Computed values

Formula & Space group & Method & Result \\
\hline
Y4SbAsS2 & P2/m & r2SCAN & interband ε2 (0.5 eV) 24; interband ε2 (0.75 eV) 10; interband ε2 (1 eV) 5.0; interband ε2 (1.25 eV) 3.7; interband ε2 (1.5 eV) 3.3; interband ε2 (2 eV) 4.2 \\
Al$_{4}$PdRh$_{3}$ & No. 123 & r2SCAN & interband ε2 (3 eV) 8.4; interband ε2 (5 eV) 5.2 \\
W$_{3}$Nb$_{13}$ & No. 38 & r2SCAN & interband ε2 (3 eV) 20; interband ε2 (5 eV) 25 \\
Zr2TaRu5B2 & P4/mbm & r2SCAN & interband ε2 (3 eV) 28; interband ε2 (5 eV) 16 \\
Sn$_{4}$Ni$_{15}$Nb & No. 123 & r2SCAN & interband ε2 (3 eV) 13; interband ε2 (5 eV) 8.2 \\
Mo$_{5}$W$_{4}$Nb & No. 123 & r2SCAN & interband ε2 (3 eV) 23; interband ε2 (5 eV) 24 \\
ZrHfGe$_{4}$ & No. 38 & r2SCAN & interband ε2 (3 eV) 21; interband ε2 (5 eV) 14 \\
RuEuGe & No. 129 & r2SCAN & interband ε2 (0.5 eV) 34; interband ε2 (0.75 eV) 17; interband ε2 (1 eV) 18; interband ε2 (1.25 eV) 27; interband ε2 (1.5 eV) 24; interband ε2 (2 eV) 14 \\